First-principles data

Q: What does PBEsol on HSE06 geometries give for the B_Si-Coᵢ associate in Si (charge 0, spin 1, about C3v symmetry, nucleus: Co with 1 B at 2.17 Å and 9 Si at 2.44 to 2.79 Å, part of the defect and with the most spin) (remark: transition-metal guests' couplings missed their lab check; the orbital term is left out, and may be large)?
A: The isotropic ⁵⁹Co hyperfine coupling a is -93.9 MHz and the axial ⁵⁹Co hyperfine coupling b (A∥ = a + 2b) is 8.30 MHz.

Q: What does r²SCAN with HSE06 band edges give for interstitial Si in zinc-blende AlAs (F-43m) (in the growth that favours it most, with chemical potentials relative to the elements of 0 eV for Si) (remark: a lower state may be missing; an unsure finite-size correction; the guest may have taken a host atom's site; not checked against measurements)?
A: The formation energy with Fermi level at valence band top (charge +4) is 1.60 eV.

Q: What does CCSD(T)//ωB97X-D3(BJ) give for the gas-phase EI fragmentation BiBr₂ + e⁻ → [BiBr]⁺ + Br + 2e⁻ (remark: not checked against measurements)?
A: The thermochemical threshold energy at 0 K is 10.18 eV.

Task: estimate the rev-vdW-DF2//r²SCAN+rVV10 result for atomic Cl adsorbed on GaN(0001), with NH2 on three in four of the top Ga atoms and NH3 on the rest (coverage 0.95 per nm²) (remark: not checked against measurements; the slab has an unscreened polarization field).
Answer: adsorption energy (negative if bound) -1.33 eV and adsorption energy (against half a free Cl2 molecule) 0.09 eV

Task: estimate the HSE06 at r²SCAN's lattice result for C on O's site next to Sr on Hf's site in monoclinic HfO2 (P21/c) (charge -1, at a 3-fold site of O, C1 symmetry).
Answer: bond length C-O (at the defect) 1.460 Å

Q: What does RPBE//rev-vdW-DF2 give for Hdmpd adsorbed on Ru(0001) (Hdmpd: 2,4-dimethyl-1,3-pentadiene) (remark: the same calculation in rev-vdW-DF2 missed its lab check)?
A: The adsorption energy (negative if bound) is -0.38 eV and the formation energy (against CH4(g) and H2(g)) is 6.87 eV.

Q: What does RPBE ΔSCF on r²SCAN+rVV10 geometries give for an N atom (bonded to 2 H and C, and to Rh of the surface) of intact adsorbed MeNH2 on adsorbate-free Rh(111) (surface coverage 1.01 nm⁻²) (remark: its lab check passed, but had no case like this)?
A: The core-level N 1s binding energy (from the Fermi level, calibrated to one measured line) is 399.90 eV.

Task: estimate the HSE06 on r²SCAN geometries result for an O atom (bonded to 3 In and 1 Ga; 2.66 Å from the defect) at an O vacancy holding one H (charge +1; as H on metal; the missing O was bonded to 2 In, 1 Ga and 1 Zn; nearest metals Ga at 2.0 Å, Zn at 2.2 Å, In at 2.4 Å, In at 2.6 Å and In at 2.8 Å) in amorphous multicomponent oxide with In, Ga and Zn cations in a mole ratio of 4:1:1 (remark: such values missed their lab check; a learned potential made the glass; the sign means little, as η is near 1).
Answer: quadrupole coupling C_Q of ¹⁷O 1.59 MHz

Task: estimate the r²SCAN+rVV10 result for AlMe3 adsorbed on bare rutile TiO2(110) (coverage 0.87 per nm², intact) (remark: partly dissociated, with a bond stretched by over 18%; at best metastable, as a reacted form is lower in r2SCAN+rVV10).
Answer: deformation energy of the surface 1.60 eV, deformation energy of the adsorbate 2.45 eV, interaction energy of the deformed adsorbate and surface -5.61 eV and nonlocal dispersion term of the adsorption energy -0.41 eV

Task: estimate the HSE06 on r²SCAN geometries result for glide by [001] on the (010) slip plane of SnO₂ (P4₂/mnm) (interplanar spacing 0.92 Å at the slip plane) (remark: not checked against measurements).
Answer: unstable stacking fault energy (also relaxed sideways) 2686 mJ/m²

Task: estimate the PBEsol + non-self-consistent spin-orbit coupling on rescaled r²SCAN geometries result for Ru₂Si (Pnma) (remark: not checked against measurements).
Answer: bulk ballistic conductance per area at 300 K (along [001]) 0.511 ×10¹⁵ S/m²

Task: estimate the LAK on r²SCAN geometries result for an O atom (neighbours In at 2.09 Å (which has 6 O), In at 2.12 Å (4 O), In at 2.16 Å (5 O); 3.0 Å from the defect) at an O vacancy (charge +1; the missing O was bonded to 2 In and 1 Ga; nearest metals Ga at 1.8 Å, In at 2.1 Å, In at 2.4 Å, In at 2.8 Å and Ga at 3.4 Å) in amorphous In-Ga-Zn oxide (In:Ga:Zn = 2:1:1) (remark: a learned potential made the glass; this form is never the stable one in HSE06).
Answer: net s spin on the atom (in its PAW sphere) 0.005 electrons and net p spin on the atom (in its PAW sphere) 0.061 electrons

Task: estimate the scalar-relativistic LDA result for an isolated pair of neutral Rh and Te atoms (lowest electronic state found, spin-unrestricted) (remark: unlike r2SCAN's).
Answer: net number of unpaired spins (0.5 Å apart) 3

Q: What does TASK give for Zn in place of In close to the boundary between an amorphous Al₂O₃ film and the underlying bixbyite-structure In₂O₃(001) (in bixbyite In₂O₃, 3.9 Å from interface 1) (remark: one site in one model; shallow levels aren't counted)?
A: The stable charge with the Fermi level at the VBM of bixbyite In2O3 is 0.00 e and the stable charge with the Fermi level at the CBM of bixbyite In2O3 is -1 e.

Task: estimate the HSE06 on r²SCAN+rVV10 geometries result for Hf₀.₅Zr₀.₅O₂:Sr (Pca2₁, 3.12% cation-site substitution, 1.56% of O sites vacant for charge balance) ((111) film, in-plane biaxial strain 0%, a single quasi-random Zr₁₆Hf₁₅SrO₆₃ configuration) (remark: not checked against measurements).
Answer: calculated band gap (counting any defect levels) 5.2 eV

Q: What does LC-ωPBE-D3(BJ)/SMD//B3LYP-D4 give for the aqueous cleavage of the Ti-N bond of Ti(OH)3-NHTi(OH)3 (a cluster model of the oxidised surface of a nitride of Ti) by NH2OH (by its O) (3 additional explicit waters, etchant concentration 1 mol/L, via initial coordination of the entering group to the metal) (remark: this method missed its lab check; includes the metal's uptake of water; the metal may hold too few waters; forms with a further bridge, which can be much lower, were left out)?
A: The Gibbs energy of the reactant complex relative to the separated reactants (25 °C) is -15.2 kJ/mol, the Gibbs energy of the first intermediate relative to the separated reactants (with the bond whole and a new group other than water on the metal, 25 °C) is -4.4 kJ/mol, the Gibbs energy of the second intermediate relative to the separated reactants (with the bond whole and a new group other than water on the metal, 25 °C) is -38.1 kJ/mol and the Gibbs energy of the product complex relative to the separated reactants (25 °C) is -96.6 kJ/mol.

Q: What does rev-vdW-DF2 give for substitutional Cl at the Co site 3.0 Å below the Co/Si-terminated CoSi(100) surface (Cl moves off-site on relaxation)?
A: The height of Cl above the clean surface's top atoms is -2.27 Å, the displacement of Cl from the lattice site is 0.86 Å, the distance from Cl to the nearest Co is 2.21 Å, the distance from Cl to the nearest Si is 2.41 Å, the Bader charge of Cl is -0.76 e and the largest displacement of a host atom is 0.90 Å.

Q: What does PBEsol (partly with r²SCAN force constants) + T-matrix and Boltzmann transport give for Zn_C in 4H-SiC (P6₃mc) (4H host, 1 × 10^20 cm^-3 spin-1/2 defects of charge -1 on hexagonal carbon sites, scattering by free electrons and holes omitted) (remark: the same calculation in r2SCAN missed its lab check on dopants that give free carriers; the defect's scattering is probably a little low; leaves out scattering by the defect's spin or reorientation; rough, as its electronic state depends on the k-points; sensitive to a small gap between the defect's levels)?
A: The lattice thermal conductivity at 300 K (perpendicular to c) is 107 W/(m K) and the lattice thermal conductivity at 300 K (along c) is 110 W/(m K).

Task: estimate the r²SCAN+rVV10//rev-vdW-DF2 result for Cl transfer from adsorbed Al(CH₃CH(CH₂)CH₃)2Cl to the Al-terminated RuAl(100) surface to leave adsorbed Al(CH₃CH(CH₂)CH₃)2 (remark: this method puts whole depositions too far uphill).
Answer: reaction energy (each species adsorbed separately) 0.61 eV

Q: What does rev-vdW-DF2 give for CCCHCO* on W(110)?
A: The shortest bond from adsorbate C to surface W is 2.04 Å, the shortest bond from adsorbate O to surface W is 1.98 Å, the longest C-C bond length within the adsorbate is 1.45 Å, the C-H bond length within the adsorbate is 1.10 Å and the C-O bond length within the adsorbate is 1.38 Å.

Q: What does scalar-relativistic CCSD(T) give for the Cr + Sr system (two neutral atoms in free space) (state: lowest found, energy reference: free atoms) (remark: not checked against measurements)?
A: The interaction energy (0.8 Å apart) is 311.1 eV, the interaction energy (0.9 Å apart) is 189.0 eV, the interaction energy (1 Å apart) is 120.4 eV, the interaction energy (1.1 Å apart) is 77.12 eV, the interaction energy (1.2 Å apart) is 50.10 eV and the interaction energy (1.3 Å apart) is 32.92 eV.

Task: estimate the r²SCAN + transition-state theory with r²SCAN vibrations result for Pd2Al3 (P-3m1) (0.2 at.% excess Al) (remark: this method missed its lab check on diffusion in compounds; a lower path may exist).
Answer: Arrhenius activation energy at 300 °C of the net-transport (not tracer) diffusivity of Pd (along c) 3.16 eV, log10 of the net-transport (not tracer) diffusivity of Pd in cm²/s at 100 °C (along c) -44.2, log10 of the net-transport (not tracer) diffusivity of Pd in cm²/s at 300 °C (along c) -29.2, log10 of the net-transport (not tracer) diffusivity of Pd in cm²/s at 400 °C (along c) -25.1, prefactor of the net-transport (not tracer) diffusivity of Pd (along c) 0.04 cm²/s and activation volume of the net-transport (not tracer) diffusivity of Pd (along c) 1.03 atomic volumes

Task: estimate the DFT (r2SCAN) result for an O atom (bonded to 3 In and 1 Ga; 2.62 Å from the defect) at interstitial H (charge -1; as H on metal; nearest metals Zn at 1.6 Å, Zn at 1.8 Å, In at 2.7 Å, In at 2.7 Å and Zn at 3.2 Å) in amorphous InGaZnO4 (remark: not checked against measurements; a learned potential made the glass; usually not the lowest form at this charge; includes a lasting rearrangement of the glass; without the cell's charged background, about 0.2 eV higher per unit of positive charge; with the core hole its sign may differ).
Answer: initial-state O 1s binding-energy shift (relative to its element's mean in the defect-free film) -0.26 eV and initial-state O 1s binding-energy shift (relative to the same atom without the defect) -0.05 eV

Q: What does harmonic transition-state theory on RPBE//rev-vdW-DF2 give for the reaction HfCl4* → HfCl3* + Cl* on Si-terminated HfSi(210) (axes b < c < a)?
A: The log10 of the forward rate constant in s⁻¹ (200 °C) is 8.0, the log10 of the forward rate constant in s⁻¹ (300 °C) is 8.8, the log10 of the forward rate constant in s⁻¹ (400 °C) is 9.4, the log10 of the backward rate constant in s⁻¹ (300 °C, per site at unit coverages) is 5.9 and the log10 of the reaction probability per collision from the gas (300 °C) is -0.2.

Task: estimate the ωB97M-V//ωB97X-D3(BJ) result for gaseous TeO (name: tellurium monoxide).
Answer: change in the cation's energy on relaxing from the neutral's geometry -0.06 eV and change in the anion's energy on relaxing from the neutral's geometry -0.10 eV

Task: estimate the DFT (r2SCAN) result for an In atom (bonded to 6 O; to 5 O without the defect; 3.32 Å from the defect) at interstitial H (charge -1; as a hydroxyl; nearest metals In at 2.6 Å, In at 2.7 Å, In at 2.8 Å, In at 2.8 Å and In at 3.1 Å) in non-crystalline In₂O₃ (remark: not checked against measurements; a learned potential made the glass; it may ionize in a larger cell; metals trap two of the electrons, and in HSE06 such forms are almost never as stable as charge +1; includes a lasting rearrangement of the glass; without the cell's charged background, about 0.2 eV higher per unit of positive charge; with the core hole its sign may differ).
Answer: initial-state In 1s binding-energy shift (relative to its element's mean in the defect-free film) 0.02 eV and initial-state In 1s binding-energy shift (relative to the same atom without the defect) 0.07 eV

Task: estimate the transition-state theory on HSE06-D3(BJ)//r²SCAN+rVV10 result for the reaction [C2H3O2]* + Ru(EtCp)2 → EtCp* + [C2H3O2]Ru(EtCp)* (Ru(EtCp)2 = bis(ethylcyclopentadienyl)ruthenium) at a full inhibitor layer of acetic acid (bound by AcOH + OH* → C2H3O2* + H2O; 5.7 per nm²) on wurtzite CoO(0001) with 5.7 bridging OH per nm² (a model of native cobalt oxide) (surface cell area 1.40 nm², p = 10 Pa) (remark: not checked against measurements; from a constrained structure, not a true saddle; with estimated vibrations).
Answer: log10 of the rate constant of the reaction from the adsorbed state in s⁻¹ (250 °C) -35.7

Task: estimate the ωB97M-V/SMD//B3LYP-D4 result for the second transition state of Si-O bond rupture in the wet etching of SiO₂ by aqueous OH⁻ (cluster model Si(OSiH₃)₂F-OSiH₃) (3 further explicit waters, etchant at 1 mol/L, associative path; at this point: Si-O breaks).
Answer: Si-O Wiberg bond order (bond to the leaving group) 0.17, intrinsic atomic orbital charge on the central Si 1.95 e and intrinsic atomic orbital charge on the leaving O -1.03 e

Q: What does r²SCAN+rVV10 on rescaled rev-vdW-DF2 geometries give for Al in place of one Si atom 5.0 Å below the Si/Ti-terminated TiSi(210) surface (axes b < c < a) (remark: the same calculation in rev-vdW-DF2 missed its lab check on pure metals)?
A: The substitution energy (Al taken from solid Al, Si returned to solid Si) is 0.96 eV.

Q: What does ωB97M-V without VV10//ωB97X-D3(BJ) give for gaseous ReS (name: rhenium monosulfide) (remark: not checked against measurements; a ground state's spin is unsure)?
A: The mean static electronic polarizability is 10.6 Å³.

Task: estimate the rev-vdW-DF2 result for the reaction CHCHCC* → C2H2* + C2* on Mo(110) (remark: this method missed its lab check).
Answer: activation barrier from the adsorbed reactant 0.26 eV

Q: What does transition-state theory on rev-vdW-DF2//r²SCAN+rVV10 give for (cyclopentadienyl)tris(dimethylamido)hafnium adsorbed on pristine (100) surface of TiN (surface cell area 1.16 nm², p = 10 Pa) (remark: not checked against measurements; crowded by its periodic images)?
A: The log10 of the equilibrium fractional coverage by the intact molecule, ignoring reactions (250 °C) is -4.4.